First-principles data

an O vacancy with added 2 H near the interface of amorphous Al2O3 on amorphous In3GaZn2O8, 0.4 Å into the amorphous Al2O3 from interface 2 / HSE (remark: one site in one model; a nearby site is lower; a lower state of another sort isn't counted; includes a wider rearrangement of the stack; a lower structure may be missing; not checked against measurements) / binding energy (positive if bound) relative to 2 separate atoms of interstitial H 5.8 Å into the amorphous Al2O3 (Fermi level at the CBM of amorphous In3GaZn2O8) -0.12 eV